Computed values

* CsRbC2N2 (space group Pm), 1 + 1 superlattice: HSE E_onset (α = 10 μm⁻¹) 7.462 eV, reflectance R at λ = 589 nm 4.811 %, index of refraction n for 589 nm light 1.562, k (589 nm) 0.000, index of refraction n for 193 nm light 1.780, k (193 nm) 0.000
* CrFePt6 intermetallic (space group P4/mmm), superlattice with 1/1 periodicity: GGA-PBEsol cell volume per atom 14.4 Å³/atom
* MgTaAu2 intermetallic (space group P4/mmm): GGA-PBEsol single-crystal elastic constant C33 166.9 GPa, single-crystal elastic constant C44 89.04 GPa, largest normal-mode wavenumber at the simulation cell's Brillouin-zone center 248.1 cm^-1, Poisson's ratio (Hill) 0.332, polycrystalline P-wave velocity 3.789 km s⁻¹, speed of sound (shear waves, polycrystal) 1.900 km s⁻¹
* barium lead titanium oxide (BaPbTi2O6) (space group P4mm), superlattice with 2/2 periodicity: MS2 (remark: doubtful) cell volume per atom 12.4 Å³/atom
* NbSeS (space group P3m1), superlattice with 1/1 periodicity: PBEsol+DMFT maximum dynamically screened moment of a d shell in the paramagnetic state 0.172 Bohr magnetons, largest instantaneous d-shell magnetic moment 1.692 Bohr magnetons, quasiparticle mass renormalisation 1.123
* SrSbO2Br (space group P21/m): DD-RSH-CAM calculated band gap 5.32 eV
* TiGeO4 (space group P21), 4 + 4 superlattice: r²SCAN ρ 3.024 g/cm³, avg. NN distance r_NN 1.772 Å, a-axis lattice constant 5.159 Å, unit-cell parameter b 5.379 Å, lattice parameter c 14.60 Å, β (conventional cell) 90.16 degrees
* WPt2 (space group Immm): WC electronic DOS in a window of about ±0.4 eV centered on the Fermi energy 0.528 states/eV per atom
* In4TeS (space group Amm2): PET-MAD-S 1.6 (machine-learned potential) cell volume per atom 27.9 Å³/atom
* lanthanum zirconium scandium silicide (LaZrScSi) (space group Amm2), superlattice with 1/1 periodicity: PET-MAD-S 1.6 (machine-learned potential) bulk modulus B_0 61 GPa
* magnesium manganese molybdenum oxide (MgMnMo2O8) (space group P-1), superlattice with 2/2 periodicity: GGA-PBEsol (remark: not the ground state) total magnetic moment per atom 0.42 μ_B/atom
* Ti4CO2N (space group P4/mmm), superlattice with 2/2 periodicity: SevenNet-0 (machine-learned potential) enthalpy of formation -1.89 eV per atom